| crystal | case | theory | shortest distance from the molecule's H to an inhibitor's H [Å] | height of the precursor's Ru above the undisturbed layer's top heavy atom [Å] | net Bader charge of the adsorbed molecule [e] |
|---|---|---|---|---|---|
| bare (100) face of TiN | bis(cyclopentadienyl)ruthenium adsorbed on a full inhibitor layer of ethanol (bound by EtOH → C2H5O* + ½ H2; 6.7 per nm²), 1.78 nm² cell | r2SCAN+rVV10 | 2.16 | 3.1 | 0.00 |